a (110)-oriented AuRuTa surface (space group I4mm, no. 107) (7.0 Å thick) was studied in N12, where its WF equals 4.57 eV. a (010)-oriented HgPSbSn3 surface (space group P21/m, no. 11) (7.9 Å thick) was studied in r²SCAN, where its WF equals 4.35 eV. Within PBEsol, a (010)-oriented Ag2Nb3Se6Te surface (space group Amm2, no. 38) (10.2 Å thick) (remark: doubtful) is found to have a WF of 4.21 eV. The (100) surface of Pt4Pd4Bi (space group I4/mmm) (4.2 Å film) was studied in r2SCAN+SOC, where its WF equals 4.87 eV.